First-principles data

| Compound | Space group | Case | Theory | Remark | Result |
|---|---|---|---|---|---|
| AsS2 | P21 | Ru substituting for S (site 8 of 8), 1 in 16 | r2SCAN+rVV10 | - | avg. dopant–NN distance 2.227 Å; relative change in volume per atom -5.009 % |
| orthorhombic AgCNS | - | W$_\text{Ag}$ center, 1 in 8 | PBEsol | - | avg. dopant–NN distance 1.908 Å; relative change in volume per atom 0.128 % |
| H$_6$CdI$_2$C$_2$N$_2$O$_2$ | P-1, no. 2 | Si$_\text{C}$ center, 1 in 4 | r2SCAN+D3(BJ) | - | avg. dopant–NN distance 1.465 Å; relative change in volume per atom 2.221 % |
| 2H-ScCuO$_2$ | - | Ge$_\text{O}$ center, 1 in 16 | r2SCAN | - | avg. dopant–NN distance 2.263 Å; relative change in volume per atom 1.200 % |
| β-Sr$_2$SiO$_4$ | P2$_1$/c, no. 14 | Ge$_\text{O}$ center (site 3 of 4), 1 in 16 | HSE06 | doubtful: a label or description may not fit the structure that was computed | avg. dopant–NN distance 2.081 Å |
| RbScHgF6 | P312 | O substituting for F, 5.56% O | HSE06 | doubtful: the result may have an error that comes from the set-up or the analysis | avg. dopant–NN distance 2.095 Å |